DFT results

PBE predicts that rhombohedral ordered ScIn0.5Al0.5O3 in R3 has a formation enthalpy of -2.85 eV per atom.

r2SCAN predicts that SnPb3Se2Te2 in C2/m (remark: doubtful) has a directional harmonic mean hole mass ⟨1/m_h*⟩⁻¹ of 0.110 m₀.